Compound; Case; Functional; Remark; Isotropic hf interaction constant a of ⁶⁹Ga [MHz]; Anisotropic part (A∥ − a_iso)/2 of the ⁶⁹Ga hyperfine interaction [MHz]
GaN; S at the N position neighboring the Ga vacancy, charge 0, spin 1, about C1 symmetry, nucleus: Ga with 4 N at 1.93 to 1.95 Å, 1.93 Å from the atom with the most spin; PBEsol on HSE06 geometries; the isotropic part lacks core polarization; -42.9; 0.66